DFT results

hydroxylated monoclinic HfO2(-111), with 2.3 terminal OH, 2.3 bridging OH and 2.3 H2O per nm², N atom (in C4H12NSi; bonded to 2 C and Si, and to Hf of the surface) of the adsorbed product of the step O-H* + SiH2(NEt2)2 → O-SiH2(NEt2)* + HNEt2, coverage 0.76 per nm² by PBEsol ΔSCF on r2SCAN+rVV10 geometries (remark: its lab check passed, but had no case like this; the product may have lower forms) => N 1s core-level binding energy (CLBE, from the surface's pre-adsorption vacuum level, aligned to one measured peak) 403.63 eV
(101) face of alpha-cristobalite (SiO2) bearing 4.9 fluorine atoms per square nanometer, N atom (bonded to 2 H and N) of intact adsorbed N2H4, adsorption density 0.61 nm⁻² by r2SCAN ΔSCF on r2SCAN+rVV10 geometries (remark: its lab check passed, but had no case like this) => N 1s core-level binding energy (CLBE, from the surface's pre-adsorption vacuum level, aligned to one measured peak) 407.21 eV
β-Si3N4(0001) surface with 6.0 NH2 and 6.0 NH groups per nm², N atom (in Cl5H5HfN3Si2; bonded to H, Si and Hf) of the adsorbed product of the step Hf-N-H* + Si2Cl6 → Hf-N-Si(SiCl3)Cl2* + HCl (earlier: HfCl4 binds at N-H and loses Cl as HCl, then NH3 replaces the grafted group's Cl with NH2, releasing HCl (three times); SiCl3 = trichlorosilyl), adsorption density 0.67 nm⁻² by PBEsol ΔSCF on r2SCAN+rVV10 geometries (remark: its lab check passed, but had no case like this; the product may have lower forms) => N 1s core-level binding energy (CLBE, from the surface's pre-adsorption vacuum level, aligned to one measured peak) 400.31 eV, binding energy offset of the nitrogen 1s photoemission peak from the substrate's own peak -0.24 eV
bare Cu(111), N atom (bonded to 2 H and Si, and to Cu of the surface) of intact adsorbed SiMe3(NH2), coverage 1.14 per nm² by PBEsol ΔSCF on r2SCAN+rVV10 geometries (remark: its lab check passed, but had no case like this) => N 1s binding energy (referenced to the Fermi level, calibrated to one measured line) 398.88 eV